Calculations on Sr3Pb5O8 (strontium lead oxide) (I4mm, no. 107) with SevenNet-l3i5 (machine-learned potential) yield an elastic stiffness constant C11 of 37.88 GPa, an elastic stiffness constant C12 of 72.09 GPa, an elastic stiffness constant C13 of 17.67 GPa, an elastic stiffness constant C33 of 28.59 GPa and an elastic stiffness constant C44 of 9.63 GPa.